SevenNet-l3i5 (machine-learned potential) predicts that tetragonal Cd3BN3 (No. 123) (+2% uniaxial deformation along [100], cell otherwise fixed) has an elastic strain energy of 2.536 meV atom⁻¹ and a uniaxial stress (tension positive) of 2.861 GPa.